crystal & system & method & remark & adsorption energy, negative when adsorption is favourable [eV] \\
\hline
SiH2Cl2 adsorbed on Ge(111), with one H on each top Ge atom & coverage 0.80 per nm², intact & RPBE-D3//r²SCAN+rVV10 & not checked against measurements & -0.25 \\